First-principles data

| Compound | Symmetry | Case | Functional | Remark | Result |
|---|---|---|---|---|---|
| B2PAs | I-42d | -3% uniaxial strain along [110] | r²SCAN | - | E(ε) − E(0) 13.52 meV atom⁻¹; uniaxial stress (tension positive) -11.73 GPa |
| BaTa2As2O11 | R-3m | +2.4% biaxial strain in the (11-20) plane | GGA-PBEsol | - | E(ε) − E(0) 7.650 meV atom⁻¹; mean biaxial stress (tension positive) 3.190 GPa |
| Rb2TeO3 | P321, trigonal | +1.5% (0001) biaxial strain | PET-OMAD-S (machine-learned potential) | - | E(ε) − E(0) 1.685 meV atom⁻¹; mean biaxial stress (tension positive) 0.767 GPa |
| Zn3PI3 | Pm | -2.4% uniaxial strain along [100] | r²SCAN | - | E(ε) − E(0) 3.470 meV atom⁻¹; uniaxial stress (tension positive) -1.553 GPa |
| La2Ag2O5 | C2/m, monoclinic | -3% (100) biaxial strain | r2SCAN+D4 | doubtful | E(ε) − E(0) 19.45 meV atom⁻¹ |
| tetragonal SrHfO3 | I4/mcm | +2% biaxial strain in the (001) plane | GGA-PBEsol | - | E(ε) − E(0) 10.07 meV atom⁻¹; mean biaxial stress (tension positive) 5.829 GPa |
| BNbO4 | F-43m, cubic | +2% (001) biaxial strain | r2SCAN+D3(BJ) | - | E(ε) − E(0) 5.366 meV atom⁻¹; mean biaxial stress (tension positive) 2.366 GPa |
| Cd2Sn2AsSb3 | C2, monoclinic | +3% axial strain along [100] at fixed cross-section | GAM | - | E(ε) − E(0) 4.735 meV atom⁻¹; uniaxial stress (tension positive) 1.548 GPa |
| In2BiSbS2 | Cm, monoclinic | -3% axial strain along [010] at fixed cross-section | vdW-DF3-opt1 | - | E(ε) − E(0) 6.135 meV atom⁻¹; uniaxial stress (tension positive) -2.240 GPa |
| Hg2Zn4S5Se | R3m, rhombohedral | (0001) in-plane biaxial strain of +2%, no out-of-plane cell relaxation | DFT-LDA | - | E(ε) − E(0) 8.315 meV atom⁻¹; mean biaxial stress (tension positive) 3.014 GPa |
| AgSeO3 | P21/m | +1.5% biaxial strain in the (001) plane | MACE-MPA-0 (machine-learned potential) | - | E(ε) − E(0) 1.833 meV atom⁻¹; mean biaxial stress (tension positive) 1.395 GPa |
| BiSeO | I4/mmm, tetragonal | -1% uniaxial deformation along [001] | r²SCAN | - | E(ε) − E(0) 0.761 meV atom⁻¹; uniaxial stress (tension positive) -1.049 GPa |
| ScAl3N4 | P3m1 | -1% biaxial strain in the (0001) plane | vdW-DF2 | - | E(ε) − E(0) 2.765 meV atom⁻¹; mean biaxial stress (tension positive) -3.642 GPa |
| Al4GeO8 | C2/m, monoclinic | -1% uniaxial deformation along [100] | GGA-PBEsol | - | E(ε) − E(0) 0.483 meV atom⁻¹; uniaxial stress (tension positive) -1.550 GPa |
| BeMg2Zn2Te5 | R3m, rhombohedral | +1.2% uniaxial deformation along [1-100] | PET-OMAD-S+D3(BJ) (machine-learned potential) | - | E(ε) − E(0) 0.725 meV atom⁻¹; uniaxial stress (tension positive) 0.666 GPa |
| InGaPAs | R3m, rhombohedral | (0001) in-plane biaxial strain of -4.5%, no out-of-plane cell relaxation | GGA-PBEsol | - | E(ε) − E(0) 54.03 meV atom⁻¹; mean biaxial stress (tension positive) -8.840 GPa |